compound	system	functional	remark	result
dried amorphous SiO2, with strained, exposed Si and 1.4 free OH per nm²	reaction [C6H5N]H* + HfCl4 → [C6H5N]HfCl3* + HCl at a full inhibitor layer of aniline (bound by aniline → C6H6N* + H*; 1.4 per nm²), less one molecule per cell,, 1.45 nm² cell, gas at 10 Pa	transition-state theory on optB88-vdW//r²SCAN+rVV10	not checked against measurements; an unconfirmed saddle; one patch of a glass that a learned potential made; the slab has a lower form; with estimated vibrations	log₁₀ of the net reaction rate per surface site (s⁻¹) at 150 °C, side reactions ignored -7.6; log₁₀ of the net reaction rate per surface site (s⁻¹) at 250 °C, side reactions ignored -4.7; log₁₀ of the net reaction rate per surface site (s⁻¹) at 350 °C, side reactions ignored -4.0
β-Si3N4(0001) with 6.0 OH and 6.0 NH per nm²	reaction O-H* + HfCp(OMe)3 → O-Hf(OMe)3* + CpH (HfCp(OMe)3 = (cyclopentadienyl)trimethoxohafnium), 1.50 nm² cell, gas at 10 Pa	transition-state theory on rev-vdW-DF2//r²SCAN+rVV10	this method missed its lab check on sticking probabilities; a higher saddle may lie on the way; the slab has a lower form; with estimated vibrations	log₁₀ of the net reaction rate per surface site (s⁻¹) at 150 °C, side reactions ignored -4.9; log₁₀ of the net reaction rate per surface site (s⁻¹) at 250 °C, side reactions ignored -4.9; log₁₀ of the net reaction rate per surface site (s⁻¹) at 350 °C, side reactions ignored -4.9; log₁₀ of the net reaction rate per surface site (s⁻¹) at 450 °C, side reactions ignored -4.8
clean (0001) facet of Ru	reaction EtOH → C2H5O* + H* (by C-H scission; EtOH = ethanol), 10 Pa gas pressure, 1.01 nm² cell	transition-state theory on optB88-vdW//r²SCAN+rVV10	r2SCAN+rVV10 missed its lab check on sticking probabilities; assumes that the H is carried off	log₁₀ of the net reaction rate per surface site (s⁻¹) at 150 °C, side reactions ignored 2.6; log₁₀ of the net reaction rate per surface site (s⁻¹) at 250 °C, side reactions ignored 2.1; log₁₀ of the net reaction rate per surface site (s⁻¹) at 350 °C, side reactions ignored 1.7; log₁₀ of the net reaction rate per surface site (s⁻¹) at 450 °C, side reactions ignored 1.5
bare TiN(100)	reaction [C6H6N]* + Ru(EtCp)2 → EtCp* + [C6H6N]Ru(EtCp)* (Ru(EtCp)2 = bis(ethylcyclopentadienyl)ruthenium) at a full inhibitor layer of aniline (bound by aniline → C6H6N* + ½ H2; 4.5 per nm²), less one molecule per cell,, 1.78 nm² cell, gas at 10 Pa	transition-state theory on optB88-vdW//r²SCAN+rVV10	not checked against measurements; a lower path may exist; from a constrained structure, not a true saddle; its electronic state is in doubt; the final products' energy is unknown; with estimated vibrations	log₁₀ of the net reaction rate per surface site (s⁻¹) at 150 °C, side reactions ignored -47.6; log₁₀ of the net reaction rate per surface site (s⁻¹) at 250 °C, side reactions ignored -38.7; log₁₀ of the net reaction rate per surface site (s⁻¹) at 350 °C, side reactions ignored -32.6
amorphous Al2O3 surface with an OH density of 7.2 nm⁻²	reaction [C5H7O2]* + Mo(cht)(CO)3 → [C5H7O2]Mo(cht)(CO)2* + CO (Mo(cht)(CO)3 = tricarbonyl(cycloheptatriene)molybdenum) at a full inhibitor layer of acetylacetone (enol) (bound by Hacac + OH* → C5H7O2* + H2O; 3.6 per nm²), 10 Pa gas pressure, 1.11 nm² cell	transition-state theory on HSE06-D3(BJ)//r²SCAN+rVV10	not checked against measurements; an unconfirmed saddle; one patch of a glass that a learned potential made; the separated products may be too high; the slab has a lower form; with estimated vibrations	log₁₀ of the net reaction rate per surface site (s⁻¹) at 150 °C, side reactions ignored -16.9; log₁₀ of the net reaction rate per surface site (s⁻¹) at 250 °C, side reactions ignored -13.6; log₁₀ of the net reaction rate per surface site (s⁻¹) at 350 °C, side reactions ignored -11.5
bare W(110)	reaction Mo(NtBu)2(NMe2)2 → C12H29MoN4* + H* (by C-H scission; Mo(NtBu)2(NMe2)2 = bis(tert-butylimido)bis(dimethylamido)molybdenum), 1.48 nm² cell, gas at 10 Pa	transition-state theory on r²SCAN+rVV10	this method missed its lab check on sticking probabilities; with estimated vibrations	log₁₀ of the net reaction rate per surface site (s⁻¹) at 150 °C, side reactions ignored 4.2; log₁₀ of the net reaction rate per surface site (s⁻¹) at 250 °C, side reactions ignored 4.1; log₁₀ of the net reaction rate per surface site (s⁻¹) at 350 °C, side reactions ignored 4.1; log₁₀ of the net reaction rate per surface site (s⁻¹) at 450 °C, side reactions ignored 4.0
Cu2O(100) with 5.6 bridging OH per nm² (a model of copper's native oxide)	reaction SiMe3(NMe2) → SiMe3* + NMe2* (with further changes of bonds; SiMe3(NMe2) = (dimethylamino)trimethylsilane), 1.43 nm² cell, gas at 10 Pa	transition-state theory on HSE06-D3(BJ)//r²SCAN+rVV10	r2SCAN+rVV10 missed its lab check on sticking probabilities; other bonds change too; with estimated vibrations	log₁₀ of the net reaction rate per surface site (s⁻¹) at 150 °C, side reactions ignored -9.5; log₁₀ of the net reaction rate per surface site (s⁻¹) at 250 °C, side reactions ignored -8.0; log₁₀ of the net reaction rate per surface site (s⁻¹) at 350 °C, side reactions ignored -7.0; log₁₀ of the net reaction rate per surface site (s⁻¹) at 450 °C, side reactions ignored -6.3
amorphous HfO2 with 6.7 OH per nm²	reaction O-H* + Hf(MeCp)2Me(OMe) → O-Hf(MeCp)2Me* + MeOH (Hf(MeCp)2Me(OMe) = methoxo(methyl)bis(methylcyclopentadienyl)hafnium) at a full inhibitor layer of bis(dimethylamino)dimethylsilane (bound by SiMe2(NMe2)2 + H* → SiC4H12N* + C2H7N; 1.7 per nm²), 1.19 nm² cell, gas at 10 Pa	transition-state theory on rev-vdW-DF2//r²SCAN+rVV10	not checked against measurements; a product has no bond to the surface, and might desorb; a surface atom is drawn up, over an unknown barrier; from a constrained structure, not a true saddle; one patch of a glass that a learned potential made; with estimated vibrations	log₁₀ of the net reaction rate per surface site (s⁻¹) at 150 °C, side reactions ignored -21.5; log₁₀ of the net reaction rate per surface site (s⁻¹) at 250 °C, side reactions ignored -18.2; log₁₀ of the net reaction rate per surface site (s⁻¹) at 350 °C, side reactions ignored -15.9
amorphous WO3 with 4.1 OH per nm² (a model of tungsten's native oxide)	reaction [C5H13O2Si]* + Ru(tmm)(CO)3 → [C5H13O2Si]Ru(tmm)(CO)2* + CO (Ru(tmm)(CO)3 = tricarbonyl(trimethylenemethane)ruthenium) at a full inhibitor layer of trimethoxy(propyl)silane (bound by Si(nPr)(OMe)3 + H* → SiC5H13O2* + CH4O; 2.0 per nm²), 1.46 nm² cell, gas at 10 Pa	transition-state theory on r²SCAN+rVV10	not checked against measurements; an unconfirmed saddle; one patch of a glass that a learned potential made; with estimated vibrations	log₁₀ of the net reaction rate per surface site (s⁻¹) at 150 °C, side reactions ignored -17.6; log₁₀ of the net reaction rate per surface site (s⁻¹) at 250 °C, side reactions ignored -14.3; log₁₀ of the net reaction rate per surface site (s⁻¹) at 350 °C, side reactions ignored -12.1
bare Cu(111)	reaction Hf(OtBu)4 → C16H35HfO4* + H* (by C-H scission; Hf(OtBu)4 = tetrakis(tert-butoxo)hafnium) at a full inhibitor layer of ethanol (bound by EtOH → C2H5O* + ½ H2; 4.7 per nm²), 1.48 nm² cell, gas at 10 Pa	transition-state theory on r²SCAN+rVV10	not checked against measurements; an unconfirmed saddle; assumes that the H is carried off; the inhibitors move aside, over an unknown barrier; with estimated vibrations	log₁₀ of the net reaction rate per surface site (s⁻¹) at 150 °C, side reactions ignored -13.3; log₁₀ of the net reaction rate per surface site (s⁻¹) at 250 °C, side reactions ignored -11.9; log₁₀ of the net reaction rate per surface site (s⁻¹) at 350 °C, side reactions ignored -10.8
clean (110) facet of Mo	reaction MoO2Cl2 → MoO2Cl2* (between the inhibitors) at a full inhibitor layer of hexafluoroacetylacetone (enol) (bound by Hhfac → C5HO2F6* + ½ H2; 2.6 per nm²), 10 Pa gas pressure, 1.54 nm² cell	transition-state theory on r²SCAN+rVV10	not checked against measurements; from a constrained structure, not a true saddle; the inhibitors move aside, over an unknown barrier; the top may be a constrained point on the way into the layer; with estimated vibrations	log₁₀ of the net reaction rate per surface site (s⁻¹) at 250 °C, side reactions ignored -6.9; log₁₀ of the net reaction rate per surface site (s⁻¹) at 400 °C, side reactions ignored -5.5; log₁₀ of the net reaction rate per surface site (s⁻¹) at 550 °C, side reactions ignored -4.5
clean Si(100)-p(2×2) with buckled dimers	reaction GeCl4 → GeCl3* + Cl*, 10 Pa gas pressure, 1.18 nm² cell	transition-state theory on HSE06-D3(BJ)//r²SCAN+rVV10	r2SCAN+rVV10 missed its lab check on sticking probabilities; a lower path may exist; a lower, reacted state exists	log₁₀ of the net reaction rate per surface site (s⁻¹) at 150 °C, side reactions ignored 4.2; log₁₀ of the net reaction rate per surface site (s⁻¹) at 250 °C, side reactions ignored 4.1; log₁₀ of the net reaction rate per surface site (s⁻¹) at 350 °C, side reactions ignored 3.8; log₁₀ of the net reaction rate per surface site (s⁻¹) at 450 °C, side reactions ignored 3.5